ZrFe2Si2 [I4/mmm, #139], on the lattice of GdFe2Si2 / SevenNet-l3i5 (machine-learned potential) / lowest optical phonon at the zone centre (negative if imaginary): -25.28 cm⁻¹
Pb2Sn2HgS5 [Cm, #8], +1.5% biaxial strain in the (010) plane / DFT-r2SCAN / lowest optical phonon at the zone centre (negative if imaginary): 23.92 cm⁻¹